Simulation summary

the first intermediate in the aqueous cleavage of the Mo-O bond of MoO2(OH)-OMoO2OH (a cluster model of MoO3) by H2O2 (keeping its O-O bond), 3 further explicit waters, etchant at 1 mol/L, a path on which the metal first binds the new group; at this point: with the bond whole and a new group other than water on the metal by ωB97M-V/SMD//B3LYP-D4 → Wiberg bond order (WBO) of the molybdenum–oxygen bond to the leaving group 0.81, intrinsic atomic orbital (IAO) charge on the Mo center 1.93 e, q_IAO(leaving O) -0.82 e
fourth transition state in the aqueous cleavage of the Mo-O bond of MoO2(OH)-OMoO2OH (a cluster model of MoO3) by two HF, 3 further explicit waters, etchant at 1 mol/L, its parts already together, a path on which the metal first binds the new group; at this point: Mo-O breaks by ωB97M-V/SMD//B3LYP-D4 → Wiberg bond order (WBO) of the molybdenum–oxygen bond to the leaving group 0.04, intrinsic atomic orbital (IAO) charge on the Mo center 2.00 e, q_IAO(leaving O) -0.79 e
third activated complex of the reaction in which HCl splits the molybdenum–oxygen bond of MoO2(OH)-OMoO2OH (a cluster mimicking MoO3) in aqueous solution, 3 further explicit waters, etchant at 1 mol/L, its parts already together, a path on which the metal first binds the new group; at this point: Mo-O breaks by ωB97M-V/SMD//B3LYP-D4 → Wiberg bond order (WBO) of the molybdenum–oxygen bond to the leaving group 0.05, intrinsic atomic orbital (IAO) charge on the Mo center 1.77 e, q_IAO(leaving O) -0.83 e
the second intermediate in the aqueous cleavage of the Mo-O bond of MoO2(OH)-OMoO2OH (a cluster model of MoO3) by HF with H3O⁺, 3 further explicit waters, etchant at 1 mol/L, its parts already together, a path on which the metal first binds the new group; at this point: with the bond whole and a new group other than water on the metal by ωB97M-V/SMD//B3LYP-D4 → Wiberg bond order (WBO) of the molybdenum–oxygen bond to the leaving group 0.19, intrinsic atomic orbital (IAO) charge on the Mo center 1.93 e, q_IAO(leaving O) -0.79 e, Mo-F WBO (newly formed bond) 0.63
TS1 (aqueous Mo–O cleavage by H2PO4⁻, MoO2(OH)-OMoO2OH cluster model of MoO3), 3 further explicit waters, etchant at 1 mol/L, a path on which the metal first binds the new group; at this point: Mo-O forms and H transfer by ωB97M-V/SMD//B3LYP-D4 → Wiberg bond order (WBO) of the molybdenum–oxygen bond to the leaving group 0.77, intrinsic atomic orbital (IAO) charge on the Mo center 1.91 e, q_IAO(leaving O) -0.82 e, Wiberg bond index (WBI) for the incipient Mo–O bond 0.10
MoO3 cluster model MoO2(OH)-OMoO2OH in the intermediate state of its Mo–O bond-breaking reaction with HBr in water, 3 further explicit waters, etchant at 1 mol/L, its parts already together, a path on which the metal first binds the new group; at this point: with the bond whole and a new group other than water on the metal by ωB97M-V/SMD//B3LYP-D4 → Wiberg bond order (WBO) of the molybdenum–oxygen bond to the leaving group 0.81, intrinsic atomic orbital (IAO) charge on the Mo center 1.79 e, q_IAO(leaving O) -0.80 e, Mo-Br WBO (newly formed bond) 0.61
the first intermediate in the aqueous cleavage of the Mo-O bond of MoO2(OH)-OMoO2OH (a cluster model of MoO3) by two HF, 3 further explicit waters, etchant at 1 mol/L, its parts already together, a path on which the metal first binds the new group; at this point: with the bond whole and a new group other than water on the metal by ωB97M-V/SMD//B3LYP-D4 → Wiberg bond order (WBO) of the molybdenum–oxygen bond to the leaving group 0.67, intrinsic atomic orbital (IAO) charge on the Mo center 1.99 e, q_IAO(leaving O) -0.80 e, Mo-F WBO (newly formed bond) 0.57
MoO3 cluster model MoO2(OH)-OMoO2OH in the intermediate state of its Mo–O bond-breaking reaction with HF in water, 3 further explicit waters, etchant at 1 mol/L, a path on which the metal first binds the new group; at this point: with the bond whole and a new group other than water on the metal by ωB97M-V/SMD//B3LYP-D4 → Wiberg bond order (WBO) of the molybdenum–oxygen bond to the leaving group 0.62, intrinsic atomic orbital (IAO) charge on the Mo center 1.92 e, q_IAO(leaving O) -0.80 e, Mo-F WBO (newly formed bond) 0.57